DFT results

crystal & space group & case & functional & remark & result \\
\hline
In$_5$Al$_3$Sb$_8$ & Pm, No. 6 & neutral In vacancy (site 3 of 5), calculated in a cell of 32 atoms & DFT-LDA & - & calculated electronic gap between occupied and empty levels 0.000 eV \\
alpha-Cs$_3$Sb$_2$Cl$_9$ & P$\bar{3}$m1, No. 164 & Hg replacing Sb, 1-in-4 replacement & HSE06 hybrid DFT & doubtful: the k-mesh, or the interpolation on it, may be too coarse & calculated electronic gap between occupied and empty levels 0.170 eV; total spin magnetic moment of the cell 1 μ_B; maximum local spin moment 0.183 μ_B \\
HfSn$_3$S$_8$ & Pm, No. 6 & Sb replacing Sn (site 2 of 3), 1-in-6 replacement & AK13 & - & calculated electronic gap between occupied and empty levels 0.000 eV \\
RuAl2 & Fddd & Cd substituting for Ru, 1 in 8 & HSE06 hybrid DFT & - & calculated electronic gap between occupied and empty levels 0.000 eV \\
ZrTe$_5$ & Cmcm, No. 63 & Cl replacing Te (next to 4 Te and 2 Zr), 1-in-30 replacement & r2SCAN+D3(BJ)-ATM & - & calculated electronic gap between occupied and empty levels 0.000 eV \\
TlTaF6 & Fm-3m & V substituting for Ta, 1 in 4 & DSH & - & calculated electronic gap between occupied and empty levels 5.855 eV \\
InGaAsSb & P-4m2 & - & optB88-vdW & - & calculated electronic gap between occupied and empty levels 0.000 eV \\
K$_2$MoO$_3$S & C2/m, No. 12 & neutral O vacancy (2-fold site), calculated in a cell of 28 atoms & mBEEF & - & calculated electronic gap between occupied and empty levels 1.490 eV \\
CoPS & Pmn2$_1$, No. 31 & neutral antisite S on the P sublattice, calculated in a cell of 24 atoms & HISS & - & calculated electronic gap between occupied and empty levels 0.000 eV; total spin magnetic moment of the cell 1 μ_B; maximum local spin moment 0.736 μ_B \\
double perovskite Pb$_2$CoTeO$_6$ & C2/m, No. 12 & - & DFT (PBEsol) & - & calculated electronic gap between occupied and empty levels 0.072 eV \\
In$_2$Ga$_4$PSb$_5$ & P3m1, No. 156 & neutral antisite Sb on the Ga sublattice (site 2 of 4), calculated in a cell of 48 atoms & DFT-LDA & - & calculated electronic gap between occupied and empty levels 0.000 eV \\
Mg$_5$NiO$_6$ & C2/m, No. 12 & neutral Mg vacancy (site 1 of 3), calculated in a cell of 36 atoms & DD-r2SCANH & - & calculated electronic gap between occupied and empty levels 0.000 eV; total spin magnetic moment of the cell 4 μ_B; maximum local spin moment 1.599 μ_B \\
hexagonal WSi2 & P6222 & Ru substituting for Si, 5.56% Ru & DFT (PBEsol) & - & calculated electronic gap between occupied and empty levels 0.000 eV \\
Sn5Ge7 & P3m1 & neutral Ge vacancy (site 7 of 7), 36-atom cell & LAK & - & calculated electronic gap between occupied and empty levels 0.000 eV \\
Cu$_2$HgSiSe$_2$Te$_2$ & Fmm2, No. 42 & In replacing Hg, 1-in-4 replacement & HSE06 hybrid DFT & - & calculated electronic gap between occupied and empty levels 0.000 eV \\
Ag$_3$VS$_3$Se & R3m, No. 160 & neutral vanadium interstitial, calculated in a cell of 32 atoms & HSE06 hybrid DFT & - & calculated electronic gap between occupied and empty levels 0.938 eV; total spin magnetic moment of the cell 5 μ_B; maximum local spin moment 2.458 μ_B \\
In$_3$Ga$_2$Sb$_5$ & Cm, No. 8 & Ge replacing Ga, 1-in-6 replacement & DFT (PBEsol) & - & calculated electronic gap between occupied and empty levels 0.000 eV \\
KCr5Se8 & C2/m & neutral Cr vacancy (site 2 of 3), 28-atom cell & r2SCAN meta-GGA & doubtful: the moment doesn't fit the electron count, so bands are partly filled on this k-mesh & calculated electronic gap between occupied and empty levels 0.000 eV \\
ThFe$_4$P$_{12}$ & Im$\bar{3}$, No. 204 & neutral P vacancy, calculated in a cell of 34 atoms & TPSS & doubtful: the moment doesn't fit the electron count, so bands are partly filled on this k-mesh & calculated electronic gap between occupied and empty levels 0.000 eV \\
Ga3AlP3Sb & P3m1 & Ni substituting for Ga (site 2 of 6), 1 in 18 & HSEsol & - & calculated electronic gap between occupied and empty levels 0.000 eV; maximum local spin moment 0.895 μ_B \\
CaScAsO & Pmma, No. 51 & P replacing O, 1-in-8 replacement & AM05 & - & calculated electronic gap between occupied and empty levels 0.000 eV \\
rutile (TiO$_2$) & - & La replacing Ti, with 25% lanthanum & r2SCAN50 & - & calculated electronic gap between occupied and empty levels 6.780 eV; total spin magnetic moment of the cell 1 μ_B; maximum local spin moment 0.787 μ_B \\
In$_4$Ga$_4$As$_3$Sb$_5$ & Pmm2, No. 25 & S replacing As (site 3 of 3), 1-in-6 replacement & HSE06 hybrid DFT & - & calculated electronic gap between occupied and empty levels 0.000 eV \\
Cu$_2$ZnGeTe$_4$ & I$\bar{4}$, No. 82 & In replacing Cu (site 1 of 2), 1-in-10 replacement & r2SCAN meta-GGA & - & calculated electronic gap between occupied and empty levels 0.000 eV \\